orthorhombic Pd$_{6}$Al$_{5}$ [Immm], (001) face, film thickness 19.3 Å by DFT-HSE06 -> calculated bandgap 0.00 eV
monoclinic Zr$_{2}$TiPtSi$_{4}$ [Pm], neutral vacancy on the Pt sublattice (V$_{\mathrm{Pt}}$), 32-site supercell by DFT-r2SCAN -> mean outward NN displacement Δr around the defect -0.168 Å, maximum host-atom displacement Δr$_{max}$ 1.735 Å
tetragonal Zr$_{2}$Ni$_{2}$Ag [P4/mbm] by DFT-r2SCAN -> cell length a 7.112 Å, c-axis lattice parameter 3.254 Å, mass density 8.226 g/cc, average nearest-neighbour interatomic distance 2.616 Å, mean nearest-neighbour (NN) distance of silver for a coordination number of 14 3.039 Å
ZrSe2 [Fd-3m] by GFN1-xTB (tight binding) -> incompressibility 26 GPa